- one H sitting in an O vacancy of amorphous In-Ga oxide having In:Ga = 1:5, charge -1, with H bonded to Ga at 1.58 Å, Ga at 2.08 Å, and 2.45 Å from the nearest O: DFT-r2SCAN (remark: a learned potential made the glass; this method's wavenumbers just missed their lab check) highest harmonic wavenumber of H 1745 cm-1, Bader charge of H -0.45 e
- hydrogen-occupied oxygen vacancy (one H) in amorphous InGaZnO4, charge +1, with H bonded to Ga at 1.61 Å, Zn at 1.83 Å, and 2.61 Å from the nearest O: DFT-r2SCAN (remark: a learned potential made the glass; this method's wavenumbers just missed their lab check) highest harmonic wavenumber of H 1742 cm-1, Bader charge of H -0.44 e